With DFT-LDA, we obtain for IrRuNi4Al6 (I4mm, #107) (remark: doubtful: it includes the strain energy of another functional's geometry) an energy of formation of -0.75 eV/atom.